Simulation summary

Ni₂LaAs₂ (P4/nmm, #129), (100) facet, 8.4 Å thick film | GGA-PBEsol | DOS near EF (about ±0.2 eV) 0.667 states/eV per atom
NbSc (P-6m2, #187), (11-20) facet, 9.2 Å thick film | PBEsol+SOC | DOS near EF (about ±0.2 eV) 1.355 states/eV per atom